DFT results

ordered Cd0.5Hg0.5Te in P-4m2 | PBE+D3 | mixing enthalpy with respect to F-43m CdTe and F-43m HgTe: 5.010 meV/atom